formula  symmetry  case  functional  remark  result
Sr2P  Fd-3m  (001) surface, 9.3 Å film  PBEsol  -  DOS within ~0.2 eV of E_F 0.612 states/eV per atom
Rh-Co-Pt compound RhCo3Pt2  #164  -  PBEsol  -  DOS within ~0.2 eV of E_F 1.132 states/eV per atom; spin polarization ratio near the Fermi energy -54.21 %; max. atomic spin moment m_s 1.967 μ_B
CoTiO3  R-3  (0001) surface, 13.8 Å film  r2SCAN  -  DOS within ~0.2 eV of E_F 0.340 states/eV per atom; spin polarization ratio near the Fermi energy -100 %; max. atomic spin moment m_s 2.654 μ_B
TaSe2  R-3m  sheet, 2 layers  r2SCAN+D3(BJ)  -  DOS within ~0.2 eV of E_F 0.557 states/eV per atom
Co-Au-In compound CoAuIn  #156  (11-20) facet, film 6.7 angstroms in thickness  PBEsol  -  DOS within ~0.2 eV of E_F 0.976 states/eV per atom; spin polarization ratio near the Fermi energy -59.36 %; max. atomic spin moment m_s 1.724 μ_B
zirconium titanium telluride ZrTiTe3  #11  (010) facet, film 9.5 angstroms in thickness  PBEsol  -  DOS within ~0.2 eV of E_F 0.541 states/eV per atom
Ta-Ni-Ga compound TaNi4Ga  #12  -  vdW-DF2  -  DOS within ~0.2 eV of E_F 0.558 states/eV per atom
VMo  Fd-3m  (110) surface, 12.9 Å film  v2-sregTM  -  DOS within ~0.2 eV of E_F 0.990 states/eV per atom
Sr2Cu  I4/mcm  (101) surface, 12.9 Å film  HSEsol  -  DOS within ~0.2 eV of E_F 0.616 states/eV per atom
ScAu2Si  Cmcm  -  HISS  -  DOS within ~0.2 eV of E_F 0.257 states/eV per atom
ThAsS  #129  (100) facet, film 4.0 angstroms in thickness  TM  -  DOS within ~0.2 eV of E_F 0.630 states/eV per atom
Pr-Cu-Sn compound PrCu2Sn2  #129  (100) facet, film 4.4 angstroms in thickness  PBEsol  -  DOS within ~0.2 eV of E_F 1.854 states/eV per atom; spin polarization ratio near the Fermi energy 70.84 %; max. atomic spin moment m_s 2.194 μ_B
Ca8Rh  Fm-3m  (111) surface, 12.7 Å film  PBEsol  doubtful  DOS within ~0.2 eV of E_F 0.964 states/eV per atom
Ba-Ni-Ga compound BaNiGa2  #63  -  PBEsol  -  DOS within ~0.2 eV of E_F 0.596 states/eV per atom
Fe-Co-Pd compound Fe5Co3Pd2  #123  (101) facet, film 10.8 angstroms in thickness  HSE06  -  DOS within ~0.2 eV of E_F 0.243 states/eV per atom; spin polarization ratio near the Fermi energy -13.17 %; max. atomic spin moment m_s 3.456 μ_B
TiV2  I4/mmm  (110) surface, 6.4 Å film  r2SCAN  -  DOS within ~0.2 eV of E_F 1.689 states/eV per atom
La-Ni-Zn compound La2Ni2Zn  #71  (100) facet, film 4.3 angstroms in thickness  PBEsol  -  DOS within ~0.2 eV of E_F 1.228 states/eV per atom
Nb-Rh compound Nb2Rh  #140  (101) facet, film 4.0 angstroms in thickness  HSE06  -  DOS within ~0.2 eV of E_F 0.793 states/eV per atom
titanium germanide Ti2Ge  #129  (101) facet, film 9.7 angstroms in thickness  r2SCAN+SOC  -  DOS within ~0.2 eV of E_F 1.161 states/eV per atom
Au-Ag-Zn compound AuAg5Zn6  #12  (100) facet, film 20.3 angstroms in thickness  r2SCAN  -  DOS within ~0.2 eV of E_F 0.278 states/eV per atom
calcium copper phosphide CaCu4P2  #136  (001) facet, film 7.5 angstroms in thickness  BLYP  -  DOS within ~0.2 eV of E_F 0.410 states/eV per atom
La4SbSe2S  #74  (110) facet, film 9.1 angstroms in thickness  PBEsol  -  DOS within ~0.2 eV of E_F 0.456 states/eV per atom
WRh2  I41/amd  (101) surface, 7.6 Å film  r2SCAN+SOC  -  DOS within ~0.2 eV of E_F 0.818 states/eV per atom
Hf3Mo2Pd  Cmmm  -  r2SCAN+SOC  -  DOS within ~0.2 eV of E_F 0.959 states/eV per atom
gold tin phosphide AuSn5P4  #139  -  LDA  -  DOS within ~0.2 eV of E_F 0.384 states/eV per atom
Fe2Co  P-3m1  (10-10) surface, 13.7 Å film  r2SCAN  -  DOS within ~0.2 eV of E_F 0.425 states/eV per atom; spin polarization ratio near the Fermi energy -38.25 %; max. atomic spin moment m_s 3.133 μ_B
calcium nickel antimonide CaNiSb2  #129  (100) facet, film 10.8 angstroms in thickness  r2SCAN+rVV10  doubtful  DOS within ~0.2 eV of E_F 0.613 states/eV per atom
Ag2CuIn4  C2/m  (100) surface, 11.9 Å film  PBEsol  -  DOS within ~0.2 eV of E_F 0.367 states/eV per atom
BaAu3Bi3  P63/m  (0001) surface, 12.0 Å film  PBEsol  -  DOS within ~0.2 eV of E_F 0.270 states/eV per atom
B1 NpTe  -  (110) facet, film 8.6 angstroms in thickness  r2SCAN+SOC  -  DOS within ~0.2 eV of E_F 0.717 states/eV per atom; max. atomic spin moment m_s 4.180 μ_B; maximum absolute local orbital moment 1.536 μ_B
calcium ruthenium copper silicide CaRuCuSi2  #119  (100) facet, film 11.9 angstroms in thickness  LDA  -  DOS within ~0.2 eV of E_F 0.523 states/eV per atom
CaTl3  Pm-3m  (111) surface, 16.5 Å film  r2SCAN+SOC  doubtful  DOS within ~0.2 eV of E_F 0.500 states/eV per atom